Computed values

the reaction Mo(CH2CHCH2)Cp(CO)2* → Mo(CH2CCH2)Cp(CO)2* + H* on Mo(321) by RPBE//rev-vdW-DF2 (remark: the barrier may be too low, as DFT didn't follow the whole path; the barrier may be far too high, as the path may not begin at the reactant's lowest pose) → activation barrier from the adsorbed reactant 0.04 eV, energy of the transition state relative to the gas-phase reactant -2.31 eV
α-cristobalite SiO2(101) with 4.9 single silanols per nm², C atom (in C6H17HfN2O; bonded to 2 H, N and C; one of 2 alike) of the adsorbed product of the step O-Hf(NEtMe)3* + H2O → O-Hf(NEtMe)2(OH)* + HNEtMe (earlier: Hf(NEtMe)4 binds at O-H and loses NEtMe as HNEtMe), coverage 0.61 per nm² by PBEsol ΔSCF on r2SCAN+rVV10 geometries (remark: its lab check passed, but had no case like this; the product may have lower forms) → core-level C 1s binding energy (from the vacuum level of the adsorbate-free surface, calibrated to one measured line) 290.58 eV
pristine Cu(111), reaction HfCp(NMe2)3 → C11H22HfN3* + H* (by C-H scission; HfCp(NMe2)3 = (cyclopentadienyl)tris(dimethylamido)hafnium) at a full inhibitor layer of aniline (bound by aniline → C6H6N* + ½ H2; 5.4 per nm²), less one molecule per cell,, 1.48 nm² surface unit cell, gas-phase pressure of 10 Pa by transition-state theory on rev-vdW-DF2//r2SCAN+rVV10 (remark: not checked against measurements; an unconfirmed saddle; with estimated vibrations) → Arrhenius activation energy of the reaction from the adsorbed state (250 °C) 2.35 eV, log10 of the rate constant of the reaction from the adsorbed state in s⁻¹ (250 °C) -9.9, log10 of the reaction probability per collision (250 °C) -24.8
vapor-phase SiH4 addition to MoOCl3 producing MoH(SiH3O)Cl3 by ωB97X-D3(BJ) → Hirshfeld charge on the Mo in the product 0.69 e, Hirshfeld charge on the Si in the product 0.45 e
isolated Rh atom on defective free-standing ML 1T-PtSe2 (one V_Se, upper Se sublayer) by HSE06+rVV10 on r2SCAN+rVV10 geometries (remark: the same calculation in r2SCAN+rVV10 missed its lab check) → energy relative to the free atom (at the transition state for passing through) -2.26 eV, energy relative to an adatom on the pristine sheet (at the transition state for passing through) 0.22 eV
amorphous mixed oxide of indium, gallium and zinc in the atomic proportions 2:1:2, O atom (bonded to 1 In, 1 Ga and 1 Zn; to 2 In, 1 Ga and 1 Zn without the defect; 2.32 Å from the defect) at an O vacancy (charge 0; the missing O was bonded to 1 In and 2 Ga; nearest metals Ga at 1.2 Å, In at 1.9 Å, Ga at 2.1 Å, Ga at 3.3 Å and Zn at 3.4 Å) by HSE06 on r2SCAN geometries (remark: such values missed their lab check; a learned potential made the glass; it may ionize in a larger cell; the sign means little, as η is near 1) → quadrupole coupling C_Q of ¹⁷O -4.58 MHz
dissociative ionization of gaseous NbBr4 into NbBr3 + Br⁺ + 2 e⁻ by electron impact by PBE0-D3(BJ)//ωB97X-D3(BJ) (remark: not checked against measurements) → thermochemical threshold energy at 0 K 15.27 eV
AlN(10-10), with one OH on each top Al and one H on each top N, 0.93 nm² supercell by r2SCAN+rVV10 → highest occupied level of the slab's upper half (relative to vacuum) -6.93 eV, lowest unoccupied level of the slab's upper half (relative to vacuum) -1.84 eV
diamond cubic Si (space group Fd-3m), Sn on Si's site next to interstitial F, charge -1, atom: F with 1 Si at 1.82 Å, part of the defect by HSE06 ΔSCF on r2SCAN geometries (remark: such values missed their lab check, which had only other elements; one k-point can split like atoms by about 0.3 eV) → core-level F 1s binding-energy shift (relative to interstitial F at charge +1) -4.38 eV
H-transfer step from adsorbed SiHF2 to the W(110) surface, SiHF2* → SiF2* + H* by RPBE//rev-vdW-DF2 → activation barrier from the adsorbed reactant 0.11 eV
amorphous Si2N2O surface with 1.7 NH2/nm², 3.4 OH/nm² and 3.4 NH/nm², etch step (*NH)2(*O)Si(OH) + HF(g) + H2O(g) → (*NH)(*O)SiF(OH) + *NH2 + H2O(g) (HF breaking the Si-N back bond, with H2O as the proton's relay), 1.18 nm² slab cell, reaction at the Si with starting bonds of 1.62 and 1.66 Å to O and 1.70 and 1.73 Å to N, of which the 1.73 Å one is cleaved by RPBE//r2SCAN+rVV10 (remark: r2SCAN+rVV10 missed its lab check on barriers; its edge-sharing tetrahedra may be unusually reactive; one patch of a glass that a learned potential made; one site of one small amorphous model; the surface is metastable, as it has a lower form) → activation barrier (from the adsorbed state) 1.47 eV, transition-state energy (relative to the separated reactants) 0.78 eV, reverse barrier (from the adsorbed products) 1.62 eV
Ca/1H-MoS2 free-standing monolayer with two adjacent top-face S monovacancies (one Ca atom), adsorbed from above, 79-atom sheet supercell by HSE06+rVV10 on r2SCAN+rVV10 geometries → highest filled level relative to the vacuum (on the atom's side) -5.12 eV, lowest empty level relative to the vacuum (on the atom's side) -4.09 eV
reaction of adsorbed cyclo[C(CH2)CCHCHCH] with adsorbed O to adsorbed cyclo[C(CH)CCHCHCH] and OH on Pt(111) by r2SCAN+rVV10//rev-vdW-DF2 (remark: the same calculation in rev-vdW-DF2 missed its lab check) → activation barrier from the separately adsorbed reactants 1.86 eV
bare m-HfO2(-111) surface, C atom (bonded to 2 H, C and Al; C-C 1.54 Å, C-Al 1.98 Å) of intact adsorbed AlEt3, coverage 0.76 × 10¹⁴ cm⁻² by HSE06 ΔSCF on r2SCAN+rVV10 geometries (remark: not checked against measurements) → core-level C 1s binding-energy shift (relative to C bonded to 2 H, C and Al in gaseous AlEt3) -1.25 eV
the gas-phase reaction SiMe3(OtBu) → SiMe2(OtBu) + Me by ωB97M(2)//PBE0-D3(BJ) → bond dissociation enthalpy at 298 K 393.8 kJ/mol
rutile (O2Ti), titanium vacancy, charge -1, spin 1/2, about C1 symmetry, nucleus: O with 3 Ti at 1.89 to 2.03 Å, 2.46 Å from the atom with the most spin by HSE06 (remark: this charge is never the stable one; the state is in doubt) → principal ¹⁷O hyperfine value (smallest in size) -5.24 MHz, principal ¹⁷O hyperfine value (middle in size) -5.39 MHz, principal ¹⁷O hyperfine value (largest in size) -21.3 MHz, core-polarization part of the isotropic ¹⁷O hyperfine coupling 4.22 MHz